Calculated properties

crystal	space group	system	functional	remark	result
HfTi4MoN6 (100) surface	C2/m, monoclinic	4.5 Å slab	DFT (r2SCAN)	-	near-Fermi-level density of states (DOS, window half-width ≈ 0.2 eV) 0.500 states/eV per atom
BaTeSe	Imm2, orthorhombic	neutral missing Ba atom (next to 3 Se and 4 Te), supercell size: 36 atoms	rev-vdW-DF2	-	near-Fermi-level density of states (DOS, window half-width ≈ 0.4 eV) 0.260 states/eV per atom
PdNi2B	Cmcm, orthorhombic	-	DFT (PBEsol)	-	near-Fermi-level density of states (DOS, window half-width ≈ 0.4 eV) 0.731 states/eV per atom; modulus of rigidity (Hill average) 63.18 GPa; VRH-averaged elastic modulus E 174.1 GPa; maximum zone-centre vibrational frequency of the computational cell 556.1 cm-1; Poisson's ratio (Hill) 0.378; v_L (polycrystal) 5.785 km s⁻¹
luzonite (Cu3AsS4)	-	Au substituting for As, 1 out of 4	TM	doubtful: it includes the strain energy of another functional's geometry	energy of substitution 1.30 eV
LaAgZn2 (110) surface	Fm-3m, cubic	7.2 Å slab	hybrid DFT (HSE06)	-	calculated electronic band gap 0.00 eV
SrCa2Cu2	Cc	neutral Ca vacancy (3-fold site), 30-atom cell	DFT (r2SCAN)	-	near-Fermi-level density of states (DOS, window half-width ≈ 0.4 eV) 0.626 states/eV per atom
SbAsTe3	Pnma	sheet, 1 layer	sX-LDA	-	calculated lowest direct bandgap 1.199 eV
Lu2BiO2	I4/mmm, tetragonal	-	rMS-RPBEl	doubtful: it includes the strain energy of another functional's geometry	E_f -2.49 eV per atom
HfSe2I2	P-1	-	BEEF-vdW	-	volume per atom 35.3 Å^3/atom
Cs3VO2S2	Imm2, orthorhombic	-	DFT (r2SCAN)	doubtful: it relaxed to a cell whose proportions differ from the given one's by over 8%	volume per atom 31.9 Å^3/atom
AlBP2	Pmn2_1, orthorhombic	neutral missing Al atom, 32-atom supercell, elemental reference states	DFT (r2SCAN)	-	formation energy E_f 3.07 eV
GaAlSb2 (110) surface	I-42d, tetragonal	8.7 Å slab	MS0	-	calculated electronic band gap 0.91 eV
CsVN2	Fd-3m, cubic	neutral native Cs interstitial, supercell size: 32 atoms	AM05	-	calculated largest E_g near the Fermi energy 0.528 eV; calculated electronic gap between occupied and empty levels 0.000 eV
Ag2GeS3	Cm, monoclinic	O substituting for S (next to 2 Ag and 2 Ge), 1 out of 18	hybrid DFT (HSE06)	-	unit cell dimension a 7.114 angstrom; length of lattice vector b 12.04 angstrom; c lattice constant 6.314 angstrom; ⟨d⟩ from the doped site to its 4 NNs 2.524 angstrom; volumetric strain based on volume per atom -0.703 %
ε-InSe	P-6m2	Re substituting for Se (site 1 of 2), 1 in 16	rVV10	-	total magnetic moment per cell 3 Bohr magnetons; maximum site-projected spin moment 2.210 Bohr magnetons
Nb6VPd	I4/mmm, tetragonal	Ta substituting for vanadium, 1 out of 4	r2SCAN+SOC	-	energy of substitution -0.18 eV